Calculated properties

interstitial O near the interface of SiO2 on Si(001) (model 3), 0.1 Å into the Si from interface 1, bonded to 2 Si at charge 0, bonded to 2 Si at charge -2 by HSE (remark: one site in one model) → net spin polarization N↑ − N↓ in charge state 0 0.00 Bohr magnetons, minimum bond length at the O atom (O–Si bond), charge state 0 1.615 Å, net atomic charge on the O atom from IAO population analysis, charge state 0 -0.90 e
interstitial oxygen near the interface between amorphous HfO2 and the underlying amorphous SiO2, in a-HfO2 1.0 Å from interface 2, nearest neighbours 2 Hf + 1 O when q = +2, 2 Hf + 1 Si when q = -2 by HSE (remark: one site in one model; the defect moves or rebonds away from this site) → net spin polarization N↑ − N↓ in charge state -2 0.00 Bohr magnetons, minimum bond length at the O atom (O–Si bond), charge state -2 1.638 Å, net atomic charge on the O atom from IAO population analysis, charge state -2 -0.88 e
As dangling bond, backed by one As, one Ga and one In, where Se replaces the As, near the interface of Al2O3 on In0.5Ga0.5As(001) with As termination, in the In0.5Ga0.5As layer, 1.3 Å from its lower arsenic-terminated (001) boundary with Al2O3 (interface 2) by HSE (remark: one site in one model) → net spin polarization N↑ − N↓ in charge state -2 0.00 Bohr magnetons, minimum bond length at the Se atom (Se–Ga bond), charge state -2 2.388 Å, net atomic charge on the Se atom from IAO population analysis, charge state -2 -0.33 e
substitutional oxygen on the carbon site in the vicinity of the polar-face 4H-SiC/SiO2 interface, SiO2 on silicon-face (0001) 4H-SiC, site in the SiC 0.5 Å away from interface 1, with 4 nearest-neighbour Si by HSE (remark: one site in one model) → net spin polarization N↑ − N↓ in charge state +2 0.00 Bohr magnetons, minimum bond length at the O atom (O–Si bond), charge state +2 1.833 Å, net atomic charge on the O atom from IAO population analysis, charge state +2 -0.79 e